Calculations on polar orthorhombic (Pca21) HfO2 (clamped to the polar phase's (101) plane at -1% biaxial strain, in its own lowest orientation) with r2SCAN+rVV10 yield an average AIM (Bader) charge of Hf of 2.73 e and an average AIM (Bader) charge of O of -1.36 e.